hydroxylated alpha-Al₂O₃(0001) (5.1 terminal and 5.1 bridging OH per nm²), reaction O-H* + SiH3(NiPr2) → O-SiH3* + HNiPr2 (first ligand exchange), surface supercell of 1.37 nm² by r2SCAN+rVV10 -> Bader charge of the reacting O atom at the transition state -1.57 e, Bader charge of the reacting H atom at the transition state 0.58 e, Bader charge of the reacting Si atom at the transition state 2.93 e, Bader charge of the reacting N atom at the transition state -1.43 e